Simulation summary

Task: estimate the hybrid DFT (HSE06) result for cesium strontium magnesium sulfide (Cs2SrMg2S4) [C2/m, No. 12] (+0.8% (001) biaxial strain).
Answer: theoretical bandgap energy 3.7 eV

Task: estimate the PET-OMat-S (machine-learned potential) result for alpha-Sr2VO4 [I4/mmm] (+3% biaxial strain in the (001) plane).
Answer: minimum optical phonon frequency ω_min at the Γ point (imaginary modes negative) 22.33 1/cm